Calculated properties

[N12] diamond cubic elemental silicon (Fd3̄m), (311) facet, 6.6 Å thick hydrogen-passivated film: VBM depth below vacuum = 5.0 eV
[r²SCAN] monoclinic Mo₂WS₅Te (Cm), 2D sheet, number of layers: 3 (remark: doubtful): VBM depth below vacuum = 3.8 eV
[r²SCAN] monoclinic V₃SrO₈ (C2/m), (100) facet, film 12.9 angstroms in thickness: VBM depth below vacuum = 5.3 eV
[HSE06] orthorhombic HgCd₄S₄Se (Imm2), (010) facet, film 8.3 angstroms in thickness: VBM depth below vacuum = 6.1 eV
[HSE06] tetragonal Sr₄SbTe₂Cl (I4/mmm), (100) facet, film 13.0 angstroms in thickness: VBM depth below vacuum = 4.1 eV
[LDA] PdAg₂F₄, (010) surface slab, thickness t ≈ 9 Å (ordered-cell indices): VBM depth below vacuum = 6.3 eV
[HSEsol] orthorhombic AlGa₂Sb₃ (Cmc2₁), (100) facet, film 19.4 angstroms in thickness: VBM depth below vacuum = 5.0 eV
[HISS+SOC] In5P3Sb2 (C2), (100) surface, 9.7 Å film: VBM depth below vacuum = 4.8 eV
[HSE06] orthorhombic rubidium pentafluoroantimonate(III) (Cmcm), (001) facet, film 6.8 angstroms in thickness: VBM depth below vacuum = 6.0 eV
[HISS] hexagonal ZnRbP (P6₃/mmc), (112̄0) facet, film 6.1 angstroms in thickness: VBM depth below vacuum = 4.2 eV
[r²SCAN] monoclinic CuLa₃O₆ (P2/m), (110) facet, film 9.5 angstroms in thickness: VBM depth below vacuum = 5.3 eV
[HSE06] NaSrBi, (10-10) film, about 7 Å thick (on the ordered crystal's own axes), with Ba for the outermost Sr: VBM depth below vacuum = 2.9 eV